Simulation summary

Ni4Si4TiZr (Cmmm); DFT-PBEsol; density of states within about 0.2 eV of the Fermi energy 0.672 states/eV per atom
TiAgPt2 (P4/mmm); LAK; formation enthalpy -0.5 eV/atom
GeO2Zn (Cm); rev-vdW-DF2; calculated minimum vertical band gap 2.312 eV
silver chromium dioxide (AgCrO2) (C2/m), biaxially strained by -3% in the (100) plane; DFT-PBEsol; average electron effective mass 0.73 m_0
MgSb4Zn5 (P-42m), at p = 1.5 GPa; DFT (LDA); volume 24 Å³/atom
As6GaIn5 (Cm); DFT (r2SCAN) (remark: doubtful: it includes the strain energy of another functional's geometry); formation enthalpy -0.4 eV/atom
CHfSeZr (R3m); DFT-PBEsol (remark: doubtful: the smearing may have much effect on the result); density of states at the Fermi level 0.271 states/eV per atom
norsethite BaC2MgO6 (R-3c), at p = 4 GPa; DFT-PBE; average electron effective mass 1.04 m_0
MgO2Zn (P3m1), P3m1 configuration, 12% heteroatomic pairs; DFT (LDA); configurational energy relative to the ordered P3m1 structure containing 38% unlike pairs 5.420 meV atom⁻¹
strontium aluminum tantalate (Sr2AlTaO6) (P4/mmm), biaxially strained by +2% in the (001) plane; PET-MAD-S 1.6 (machine-learned potential); strain energy per atom 10.61 meV atom⁻¹; average in-plane stress (σ_xx + σ_yy)/2 (tensile > 0) 6.825 GPa
Co2ZrPt2 (I4/mmm); DFT (r2SCAN); magnetization M 0.7 μB/atom
AsB2N (P-4m2), (110) biaxial strain, ε_∥ = +1%, ε_⊥ = 0; DFT (r2SCAN); average nearest-neighbor distance 1.796 angstrom; min. As–1NN distance 1.988 angstrom; d_max from As to its first coordination shell 1.988 angstrom